DFT-HSE06 gives a pair made of Nb substituting for Hf and S substituting for O (Nb_Hf–S_O) in baddeleyite-type hafnium oxide (charge -1, spin 1, on the O site with 3 Hf at a mean 2.08 Å, about C1 symmetry, nucleus: Hf with 6 O at 2.04 to 2.34 Å and 1 S at 2.37 Å, 4.41 Å from the atom with the most spin) (remark: hardly checked against measurements for such a metal; the isotropic part lacks core polarization) a principal ¹⁷⁷Hf hyperfine value (smallest in size) of 8.91 MHz, a principal ¹⁷⁷Hf hyperfine value (middle in size) of 9.47 MHz and a principal ¹⁷⁷Hf hyperfine value (largest in size) of 11.1 MHz.